{"compound": "WNbSiC3", "space_group": "Cm", "method": "PBEsol+DMFT", "maximum PM-phase persistent d-shell moment [μ_B]": 0.025, "largest instantaneous d-electron local moment [μ_B]": 1.620, "quasiparticle mass enhancement factor m*/m_b": 1.029}
{"compound": "Co4HfAs2", "space_group": "P42/mnm", "system": "(1 0 0) slab, 10.4 Å film", "method": "PBEsol+DMFT", "maximum PM-phase persistent d-shell moment [μ_B]": 1.256, "largest instantaneous d-electron local moment [μ_B]": 1.741, "quasiparticle mass enhancement factor m*/m_b": 2.210}
{"compound": "TiNb14Al", "space_group": "P4/mmm", "system": "neutral Ti-on-Nb antisite (site 2 of 5), 32-atom cell", "method": "PBEsol+DMFT", "maximum PM-phase persistent d-shell moment [μ_B]": 0.276, "largest instantaneous d-electron local moment [μ_B]": 1.758}
{"compound": "CsMnBiCl6", "space_group": "P312", "system": "(11-20) surface, 3.4 Å film", "method": "PBEsol+DMFT", "maximum PM-phase persistent d-shell moment [μ_B]": 4.860, "largest instantaneous d-electron local moment [μ_B]": 4.874}
{"compound": "VNb2TaN4", "space_group": "P3m1", "system": "(11-20) slab, 5.8 Å film", "method": "PBEsol+DMFT", "maximum PM-phase persistent d-shell moment [μ_B]": 0.670, "largest instantaneous d-electron local moment [μ_B]": 1.841, "quasiparticle mass enhancement factor m*/m_b": 1.307}
{"compound": "TiW2NbO8", "space_group": "Imm2", "system": "(010) surface, 3.4 Å film", "method": "PBEsol+DMFT", "maximum PM-phase persistent d-shell moment [μ_B]": 0.461, "largest instantaneous d-electron local moment [μ_B]": 1.414, "quasiparticle mass enhancement factor m*/m_b": 1.244}
{"compound": "NiCaSi2", "space_group": "Cmcm", "method": "PBEsol+DMFT", "maximum PM-phase persistent d-shell moment [μ_B]": 0.034, "largest instantaneous d-electron local moment [μ_B]": 0.950, "quasiparticle mass enhancement factor m*/m_b": 1.069}
{"compound": "Ni4Co2Zr", "space_group": "I4/mmm", "system": "(1 0 1) slab, 11.0 Å film", "method": "PBEsol+DMFT", "maximum PM-phase persistent d-shell moment [μ_B]": 1.071, "largest instantaneous d-electron local moment [μ_B]": 1.685, "quasiparticle mass enhancement factor m*/m_b": 2.166}
{"compound": "Cu2Y2Te", "space_group": "P-6m2", "system": "Mn(Cu) (site 2 of 2), 25% Mn", "method": "PBEsol+DMFT", "maximum PM-phase persistent d-shell moment [μ_B]": 3.223, "largest instantaneous d-electron local moment [μ_B]": 3.434}
{"compound": "RuSr2H6", "space_group": "Fm-3m", "system": "(1 1 1) slab, 13.0 Å film", "method": "PBEsol+DMFT", "maximum PM-phase persistent d-shell moment [μ_B]": 0.000, "largest instantaneous d-electron local moment [μ_B]": 1.187}
{"compound": "Pt4Co", "space_group": "C2/m", "system": "Al(Pt), 1 in 24", "method": "PBEsol+DMFT", "maximum PM-phase persistent d-shell moment [μ_B]": 1.638, "largest instantaneous d-electron local moment [μ_B]": 1.923}
{"compound": "B1 NbC", "method": "PBEsol+DMFT", "maximum PM-phase persistent d-shell moment [μ_B]": 0.088, "largest instantaneous d-electron local moment [μ_B]": 1.654}